Calculated properties

OFR2 gives Ga3Al2N4P [R3m] a formation energy of -0.78 eV/atom.
SCAN predicts that NaMgAs [P-6m2] (remark: doubtful: it includes the strain energy of another functional's geometry) has a formation energy of -0.54 eV/atom.
HSE06 gives LiPdGa2 [Fm-3m] (remark: doubtful: it includes the strain energy of another functional's geometry) a formation energy of -0.61 eV/atom.
SevenNet-l3i5 (machine-learned potential) predicts that KSr2Nb3O10 [P4/mmm] has a formation energy of -2.71 eV/atom.
optB88-vdW predicts that CdSn4Se5 [I4/m] (remark: doubtful: it includes the strain energy of another functional's geometry) has a formation energy of -0.47 eV/atom.
PBEsol predicts that Ba8Ni3Pt [R-3m] has a formation energy of -0.11 eV/atom.
BLYP predicts that Hf2NbC3 [P-3m1] has a formation energy of -0.92 eV/atom.
LDA predicts that Ga2GeTe [I-42d] has a formation energy of -0.16 eV/atom.
PBEsol predicts that WPt3 [Pmmm] has a formation energy of -0.26 eV/atom.
r2SCAN+SOC gives Zn3Mg3Se5Te [P3m1] a formation energy of -1.05 eV/atom.
r2SCAN predicts that ordered LaSb0.5As0.5 [R-3m] has a formation energy of -1.68 eV/atom.
PBEsol gives Hg5ZnSe2Te4 [P3m1] a formation energy of -0.19 eV/atom.
PBEsol gives ScTa2 [Fd-3m] a formation energy of 0.23 eV/atom.
r2SCAN+SOC gives TaVGe [Imma] a formation energy of -0.28 eV/atom.
SevenNet-0 (machine-learned potential) predicts that LuGa3SiGe3O14 [C2/m] has a formation energy of -2.00 eV/atom.
PBEsol+SOC gives TiRhZn [P-3m1] (remark: doubtful: it includes the strain energy of another functional's geometry) a formation energy of -0.58 eV/atom.